Calculations on a free-standing (0001) film of 6 cation layers cut from hexagonal (P-3m1) La<sub>2</sub>O<sub>3</sub> (indexed on a 3.9 × 3.9 × 6.1 Å cell, 2×2 cell, bare, doped with 1 Sc for La per 53 Å² cell, dopants in the second cation layer) with LDA on r2SCAN+rVV10 geometries (remark: the same calculation in r2SCAN+rVV10 missed its lab check) yield a dopant segregation energy referenced to the mid-film site, negative when segregation is favored of -0.249 eV per Sc.
Calculations on an unsupported (001) nanosheet comprising 6 cationic layers of orthorhombic Pca21-ZrO<sub>2</sub> (polar axis c, 1×2 cell, with 2 × (OH⁻ added on the positive face and H⁺ added on the negative face), doped with 2 Sc for Zr and 1 O vacancy per 53 Å² cell, dopants in the outermost cation layer at the polarization's positive face) with r2SCAN on r2SCAN+rVV10 geometries (remark: the same calculation in r2SCAN+rVV10 missed its lab check; includes a lasting rearrangement of the host; the doped film is only metastable with the dopants in the middle; includes a lasting rearrangement of the host with the dopants in the middle; includes a rearrangement of a face with the dopants in the middle) yield a dopant segregation energy referenced to the mid-film site, negative when segregation is favored of -0.126 eV per Sc.
With one-shot HSE06 on r2SCAN+rVV10 orbitals and geometries, we obtain for an unsupported 6-cation-layer Hf<sub>0.5</sub>Zr<sub>0.5</sub>O<sub>2</sub> (001) slab cleaved from the monoclinic P21/c phase (Hf and Zr in alternate planes, 2×1 cell, bare, doped with 2 Sc for Hf and 1 O vacancy per 53 Å² cell, dopants in the second cation layer at the face with the lower vacuum level before doping) (remark: the same calculation in r2SCAN+rVV10 missed its lab check) a dopant segregation energy referenced to the mid-film site, negative when segregation is favored of -0.197 eV per Sc.